| formula | symmetry | system | functional | volume [Å3/atom] |
|---|---|---|---|---|
| LaAgO3 | Pm-3m, No. 221 | 15 GPa | DFT-PBEsol | 12.2 |